Computed values

[PBEsol] orthorhombic TaSn2 (Fddd): density = 10.60 g/cm³, energy above competing phases = -41 meV/atom, states at Fermi level = 0.54 per eV per atom